Crystal & Space group & System & Functional & Volume [Å³/atom] \\
\hline
Al3As2Sb & No. 119 & - & DFT-PBEsol & 24.9 \\
MgZnGeSiP4 & No. 82 & - & DFT-PBEsol & 20.3 \\
Ti2W & No. 139 & - & DFT (r2SCAN) & 16.6 \\
Sn3GeTe4 & No. 160 & - & PET-MAD-S 1.6 (machine-learned potential) & 32.1 \\
K2MgH3F & Immm & at 4.5 GPa & r2SCAN+D4 & 13.6 \\
Sc3Ru2Pt & No. 65 & - & DFT (r2SCAN) & 16.6 \\
Y2CuPd & Fm-3m & - & DFT-PBEsol & 20.5 \\
Rh4Bi4Se3S & No. 146 & - & HISS+SOC & 20.3 \\
TlCu3O2 & No. 3 & pressure: 10 GPa & r2SCAN+rVV10+SOC & 12.7 \\
WPt2Cu & P4/mmm & - & EAM (force field) & 14.7 \\
TaTiN2 & Pmn21 & - & rMS-RPBEl & 12.7 \\
Ni3SnN & Pm-3m & - & optB88-vdW & 12.1 \\